Computed values

Task: estimate the PBEsol on HSE06 geometries result for the V_Ga–As_N pair in gallium mononitride (charge -2, spin 1/2, about Cs symmetry, nucleus: Ga with 4 N at 1.94 to 1.95 Å, 5.41 Å from the atom with the most spin, mean of 2 alike).
Answer: ⁶⁹Ga quadrupole coupling constant 2.81 MHz and local spin population from Voronoi analysis 0.004 electrons

Task: estimate the r²SCAN on HSE06 geometries result for Co on Ga's site in β-Ga2O3 [C2/m] (charge -1, spin 3/2, on the Ga site with 6 O at a mean 2.00 Å, about Cs symmetry, nucleus: Ga with 6 O at 1.89 to 2.12 Å, 3.02 Å from the atom with the most spin, mean of 2 alike).
Answer: ⁶⁹Ga quadrupole coupling constant -7.06 MHz and local spin population from Voronoi analysis -0.001 electrons